r²SCAN predicts that polar orthorhombic (Pca21) ZrO2 with La on 6.25% of the cation sites and Nb on 6.25% of the cation sites ((001) film at +2% biaxial strain, one quasi-random Zr28La2Nb2O64 cell, uniform polarization reversal with oxygen crossing the cation planes, through Pbcm) (remark: the same calculation in r2SCAN+rVV10 missed its lab check; real films switch at far lower fields) has a forward intrinsic coercive field (maximum-slope estimate from the switching path) of 14.5 MV/cm and a backward intrinsic coercive field (maximum-slope estimate from the switching path) of 14.1 MV/cm. rev-vdW-DF2 gives SiH3SiHSiH3 adsorbed on Si-terminated Mo3Si(110) precovered with 14.8 F per nm² (1.35 nm² cell) (remark: the surface itself rearranges; the layer rearranges into a lower form than its reference; may include a further rebuilding of the surface) a net QTAIM charge on the adsorbate of 0.19 e, an adsorption-induced work function shift Δφ of -0.69 eV and a harmonic ν_max of the adsorbate of 2247 1/cm. LAK on r2SCAN geometries gives a Zn atom (bonded to 4 O; 2.31 Å from the defect) at an O vacancy (charge 0; the missing O was bonded to 1 Ga and 3 Zn; nearest metals Zn at 1.6 Å, Zn at 1.7 Å, Ga at 1.8 Å, Zn at 2.3 Å and Zn at 3.5 Å) in amorphous Ga-Zn oxide (Ga:Zn = 1:2) (remark: such values missed their lab check; a learned potential made the glass) a ⁶⁷Zn quadrupolar coupling constant C_Q of 29.4 MHz. r²SCAN gives Cl replacing Cu at the coincident-site interface formed by Al-terminated θ-CuAl2(001) and O-terminated α-quartz SiO2(0001) (one solute atom per 1.08 nm², matched at 3:5 surface cells, rotated by 15°, SiO2 strained by 3.5% and -0.4%) (remark: not checked against measurements; an idealized interface, with no sites tried inside the SiO2; the partner has distorted; a lower structure may exist; the conductor would break within itself first; the fracture surfaces are metastable; the bare oxygen-rich face may have a lower form) a free-surface segregation energy from its most stable form, off the lattice sites beside an empty Cu site, in bulk CuAl2 (negative if bound) (solute on the CuAl2 fracture surface) of -3.20 eV. r2SCAN+rVV10//rev-vdW-DF2 predicts that the reaction AlI3* → AlI2* + I* on Al-terminated γ-TiAl(110) precovered with 8.8 Cl per nm² (1.37 nm² cell) (remark: the same calculation in rev-vdW-DF2 missed its lab check on clean surfaces' barriers; the surface itself rearranges; the layer rearranges into a higher form than its reference, and a lower one may exist; the layer has a lower arrangement that the search missed; the search may have missed a lower arrangement of the layer; may include a further rebuilding of the surface; the layer is metastable; the slab's lower magnetic state isn't used) has an activation energy (E_a) relative to the adsorbed reactant state of 0.66 eV. LAK on r2SCAN geometries predicts that an H atom (neighbours In at 1.86 Å (which has 4 O), In at 2.30 Å (5 O); nearest O at 2.61 and 2.75 Å) at an O vacancy holding one H (charge +1; as H on metal; the missing O was bonded to 3 In and 1 Zn; nearest metals In at 2.2 Å, In at 2.5 Å, Zn at 2.5 Å, In at 2.5 Å and In at 3.0 Å) in amorphous In-Ga-Zn oxide (In:Ga:Zn = 1:3:6) (remark: such values missed their lab check, which had only other elements; a learned potential made the glass) has a ²H NMR quadrupolar coupling parameter C_Q of 0.038 MHz and a quadrupole asymmetry parameter η of 0.44. optB88-vdW//rev-vdW-DF2 predicts that the reaction Pt(CH3)2(cod)(g) + 10 H2O(g) → Pt(s) + 10 CO(g) + 19 H2(g) (cod: 1,5-cyclooctadiene) (remark: this method missed its lab check, putting depositions too far uphill) has a ZPE-uncorrected reaction energy (electronic energies only) of 16.45 eV, a reaction Gibbs energy at 200 °C with all gaseous species at partial pressures of 1 bar of 1.12 eV, a reaction Gibbs energy at 300 °C with all gaseous species at partial pressures of 1 bar of -1.23 eV and a reaction Gibbs energy at 400 °C with all gaseous species at partial pressures of 1 bar of -3.63 eV. GGA-PBEsol predicts that Si diffusion along the coincidence interface of Cu(111) with β-Si3N4(0001) (matched at 9:1 surface cells, rotated by 0°, Si3N4 strained by -0.3% and -0.3%) (remark: the same calculation in r2SCAN missed its lab check; an idealized interface) has an energy barrier for migration along [-101] of the pair formed by Si on a Cu site and a Cu vacancy of 1.32 eV and an energy barrier for migration along [1-21] of the pair formed by Si on a Cu site and a Cu vacancy of 1.32 eV. r²SCAN predicts that an antimony substitutional on nitrogen in HfN (hafnium nitride) (Fm-3m, cubic) (remark: not checked against measurements) has a solution energy of Sb relative to bulk Sb and N2 of 10.39 eV. r²SCAN gives a substitutional iridium dopant in Ta (tantalum) (P42/mnm, tetragonal) (the lowest of the inequivalent sites) a partial charge on iridium from Bader analysis of -2.23 e, an Ir site moment, m(Ir) of 0 μB, a trace of the relaxation volume tensor of -5.6 Å^3 and a shortest Ir-Ta interatomic distance of 2.65 Å. rev-vdW-DF2 predicts that an ordered monolayer of the thiol C8H18S (R-SH → RS* + ½ H2, R = octyl) on bare tetragonal W2N(001), of the β-Mo2N type (3.64 molecules per nm², 2 per cell) (remark: not checked against measurements) has a work function Φ of the uncoated substrate of 4.23 eV. optB88-vdW//rev-vdW-DF2 gives CH3CH2OH* dissociation to CH2CH2OH* + H* on CH2CHCHCH2/Ru(0001) with 2.0 CH2CHCHCH2 species/nm² (1.02 nm² cell) (remark: the same calculation in rev-vdW-DF2 missed its lab check on clean surfaces' barriers) an activation energy (E_a) relative to the adsorbed reactant state of 0.89 eV and a reverse activation barrier from the separately adsorbed products of 0.90 eV. r2SCAN+rVV10 on rescaled rev-vdW-DF2 geometries gives outward diffusion of N at the Si/Ti-terminated Ti5Si3(0001) surface (the most weakly bound atom of an adsorbed layer of 10.4 N atoms/nm² (5 per cell), with the others left on the surface, from its most stable site 2.15 to 4.3 Å deep to that up to 2.15 Å deep) (remark: not checked against measurements; the slab may have a lower magnetic state; metastable, as a structure with one of the layer's atoms under the surface lies lower; not the effective barrier, as the route passes a lower minimum that would trap the atom) an energy of the saddle point relative to the starting site, without zero-point energy of 2.47 eV. LAK on r2SCAN geometries predicts that a Zn atom (bonded to 4 O; 2.87 Å from the defect) at interstitial H (charge +1; as a hydroxyl; nearest metals In at 2.6 Å, Zn at 2.7 Å, In at 2.8 Å, Zn at 2.9 Å and In at 3.0 Å) in amorphous In-Ga-Zn-O (In:Ga:Zn = 1:2:1) (remark: such values missed their lab check; a learned potential made the glass; the sign means little, as η is near 1) has a ⁶⁷Zn quadrupolar coupling constant C_Q of 15.1 MHz. r2SCAN on r2SCAN+rVV10 geometries predicts that a Co atom (in C5H5Co; bonded to 5 C, and to 3 Co of the surface) of the adsorbed product of the step Co(C5H5)(CO)* → Co(C5H5)* + CO* (earlier: CoCp(CO)2 dissociates at its bond to CO) on bare Co(0001) surface (coverage 1.19 per nm²) (remark: the product may have lower forms) has a ground-state Bader charge of Co of 0.32 e, a final-state Bader charge of Co, including the core-hole charge of 0.19 e, a Co local magnetic moment (spin part, ground state) of 1.82 μB, a local spin moment of Co in the presence of the core hole of 0.67 μB and a gain in QTAIM electron population of the adsorbate due to the core hole (exaggerates the charge transfer) of 1.04. LAK on r2SCAN geometries predicts that an O atom (bonded to 1 In and 3 Zn; 3.50 Å from the defect) at an O vacancy holding two H (charge 0; as two H on metals; the missing O was bonded to 2 In and 2 Zn; nearest metals Zn at 1.8 Å, In at 2.2 Å, In at 2.4 Å, Zn at 2.6 Å and Ga at 3.3 Å) in amorphous In-Ga-Zn oxide (In:Ga:Zn = 1:1:2) (remark: such values missed their lab check; a learned potential made the glass) has a ¹⁷O quadrupolar coupling constant C_Q of 3.13 MHz. B2GP-PLYP-D3(BJ)//ωB97X-D3(BJ) gives the gas-phase dissociative electron attachment e⁻ + VO(OEt)3 → V(OEt)3 + O⁻ (remark: not checked against measurements) a thermodynamic threshold energy at 0 K of 5.65 eV. ωB97M-V/C-PCM//B3LYP-D4 gives the aqueous oxidation of the Ge-H bond of Ge(GeH3)3-H (a cluster model of germanium) by H2O2 with F⁻ (3 further explicit waters, etchant at 1 mol/L, its parts already together, one-step oxidation) (remark: this method missed its lab check; probably too high, as this functional overestimates saddles with a long O-O bond) a transition-state Gibbs free energy relative to separated reactants, Ge-O and H-O formation, Ge-H and O-O cleavage and H transfer at 25 °C of 165.5 kJ/mol. HSE06-D3(BJ)//r2SCAN+rVV10 gives the reaction P(SiH3)3(g) → P(SiH3)2* + SiH3* (dissociative adsorption) at the two atoms of one dimer (bare Si and bare Si) on otherwise Cl-covered Si(001)-2×1 (2.36 nm² cell) (remark: its k-points omit Γ, so the gap may be too wide) a theoretical E_LUMO − E_HOMO of the thin slab before the step (surface states counted) of 1.56 eV, a highest occupied level of the slab relative to the vacuum level before the reaction of -6.31 eV, an energy of the slab's lowest unoccupied state relative to the vacuum level before reaction of -4.75 eV, a theoretical gap between the highest occupied and lowest unoccupied levels of the thin slab at the transition state (surface states included) of 1.72 eV and a theoretical gap between the highest occupied and lowest unoccupied levels of the thin slab bearing the adsorbed products (surface states included) of 2.27 eV. HSE gives O interstitial near the o-Hf0.5Zr0.5O2(100)/a-SiO2 interface (1.2 Å into the amorphous SiO2 from interface 1, bonded to 1 O + 1 Si at charge +2, bonded to 1 Hf + 1 Si at charge -2) (remark: one site in one model; includes a wider rearrangement of the stack; the defect moves or rebonds away from this site; its depth differs with its charge; this method missed its lab check) an E_t − E_V (+2/+1, o-Hf0.5Zr0.5O2) of 0.66 eV, an adiabatic (+2/+1) trap level below the orthorhombic Hf0.5Zr0.5O2 conduction band of 4.90 eV, a thermodynamic transition level ε(+2/+1) relative to the valence band maximum of amorphous SiO2 of 1.20 eV, a CTL (+2/+1) depth below the a-SiO2 CBM of 6.27 eV, an E_t − E_V (+1/0, o-Hf0.5Zr0.5O2) of 1.79 eV and an adiabatic (+1/0) trap level below the orthorhombic Hf0.5Zr0.5O2 conduction band of 3.78 eV. LAK on r2SCAN geometries gives an O atom (bonded to 2 In and 1 Ga; to 3 In and 1 Ga without the defect; 2.24 Å from the defect) at an O vacancy (charge +2; the missing O was bonded to 1 In and 2 Ga; nearest metals Ga at 2.1 Å, In at 2.1 Å, Ga at 2.2 Å, Ga at 2.6 Å and Ga at 3.4 Å) in amorphous ternary oxide containing indium and gallium in a mole ratio of 1 to 2 (remark: such values missed their lab check; a learned potential made the glass) a ¹⁷O quadrupolar coupling constant C_Q of 3.59 MHz. r2SCAN+rVV10 predicts that the reaction NH2(surface) + HF(g) → F(surface) + NH3(g) on α-cristobalite SiO2(101) surface, reconstructed and NH2-decorated, after 0.6 NH2/nm² were exchanged for F (1.63 nm² cell) (remark: not checked against measurements; the surface is metastable, as it has a lower form) has a mean differential reaction energy over the range from zero to this coverage of -0.82 eV. HSE predicts that a nickel interstitial in rhombohedral yttrium oxyfluoride (remark: a lower state may be missing; less sure for a partly filled d or f shell; the host's gap may be too narrow; this method missed its lab check) has a (+/2+) double donor level above the valence band of 2.70 eV, a (+/2+) double donor level below the conduction band of 3.94 eV, a (0/+) donor level above the valence band of 5.05 eV, a (0/+) donor level below the conduction band of 1.59 eV, a (2−/0) transition level above the valence band of 5.86 eV and a (2−/0) transition level below the conduction band of 0.78 eV. rev-vdW-DF2 predicts that the elementary step SiH3Cl* → SiH3* + Cl* on NiSi(111) (Ni/Si termination) precovered with 1.9 cyclopentadienyl (Cp) per nm² (1.54 nm² cell) has a d(Si–Cl) at the transition state for the bond being cleaved of 2.37 Å, a magnitude of the imaginary vibrational wavenumber at the saddle point, slab kept rigid of 65 1/cm, a net charge on the adsorbate at the saddle point (Bader partitioning) of -0.32 e and a ΔZPE‡ (forward) of -0.01 eV. r2SCAN + T-matrix and Boltzmann transport predicts that a chromium substitutional on carbon in 4H-silicon carbide (P63mc, hexagonal) (4H polytype, quasi-cubic (k) C site, neutral, 2 unpaired electrons, Cr relaxed off the site, like an interstitial beside a vacancy, 1e20 defects/cm³, averaged over directions) (remark: this method missed its lab check; leaves out scattering by the defect's spin or reorientation) has a κ_L (300 K, boundary MFP 20 nm) of 21.1 W m⁻¹ K⁻¹, a κ_L (300 K, boundary MFP 100 nm) of 39.4 W m⁻¹ K⁻¹ and a κ_L (300 K, boundary MFP 1000 nm) of 68.9 W m⁻¹ K⁻¹. transition-state theory with Eckart tunneling on ωB97M-V//ωB97X-D3(BJ) predicts that the reaction of WO2(OH)Cl with H2O to form WO2(OH)2 and HCl in the gas phase (remark: this method missed its lab check on rates) has a log₁₀ reaction probability per collision (100 °C, high-pressure limit) of -10.1, a log₁₀ reaction probability per collision (200 °C, high-pressure limit) of -9.0, a log₁₀ reaction probability per collision (300 °C, high-pressure limit) of -8.2 and a log₁₀ reaction probability per collision (400 °C, high-pressure limit) of -7.6. HSE gives an N vacancy near the interface of Si3N4 on the polar faces of GaN (3.7 Å into the amorphous Si3N4 from interface 2, the N face, (000-1), of GaN against Si3N4, at a site bonded to 3 Si) (remark: one site in one model) a total spin magnetization in charge state +3 of 0.00 μB and a minimum Si–Si distance across the vacancy (q = +3) of 3.50 Å. HSE06-D3(BJ)//r2SCAN+rVV10 gives the etch step CF3I(g) → CF3 (on 1 Ga) + I (on 1 Ga), where the CF3 is held only through its F, with no bond from its C to the surface (CF3I breaking its C-I bond) on clean GaN(10-10) surface (0.99 nm² cell) (remark: not checked against measurements; a far lower form of the product probably exists) an energy of the product state with respect to the non-interacting reactants of 0.20 eV. r²SCAN gives polar orthorhombic (Pca21) Hf0.5Zr0.5O2 with La on 6.25% of the cation sites and Ta on 6.25% of the cation sites (clamped to the polar phase's (001) plane at -2% biaxial strain, in its own lowest orientation, one quasi-random Hf14Zr14La2Ta2O64 cell) (remark: not checked against measurements) a shortest axis of the pseudocubic unit cell of 4.987 Å, an intermediate edge length of the pseudocubic cell of 5.185 Å and a longest pseudocubic axis of 5.311 Å. HSE06 ΔSCF on r2SCAN geometries gives an O atom (neighbours Zn at 1.95 Å (which has 4 O), In at 2.12 Å (4 O), In at 2.15 Å (4 O), Zn at 2.26 Å (4 O); 2.56 Å from the defect) at an O vacancy (charge 0; the missing O was bonded to 1 In, 1 Ga and 2 Zn; nearest metals Ga at 1.6 Å, Zn at 1.7 Å, In at 2.1 Å, Zn at 2.6 Å and Ga at 3.3 Å) in amorphous In-Ga-Zn oxide (In:Ga:Zn = 1:1:4) (remark: not checked against measurements; a learned potential made the glass) an oxygen 1s core-level binding energy minus its mean value in the film without defects of 0.73 eV. PBE0-D3(BJ) on a saddle from the learned potential OrbMol-v2 gives the gas-phase abstraction MoCp2Cl2 + H → MoCp2Cl + HCl (remark: not checked against measurements; DFT didn't confirm this saddle) a doublet transition-state energy without ZPE, relative to the free reactants of 22.7 kJ/mol. r²SCAN gives N on O's site next to a vacancy of La in hexagonal La2O3 (P-3m1) (charge +1, at a 4-fold site of O, C1 symmetry, local vibrational mode: the 2nd highest of 3, an asymmetric O-N-O stretch) (remark: its lab check passed, but had no case like this) a harmonic vibrational wavenumber of 827 1/cm and a harmonic vibrational frequency with the defect's ¹⁴N replaced by ¹⁵N of 811 1/cm.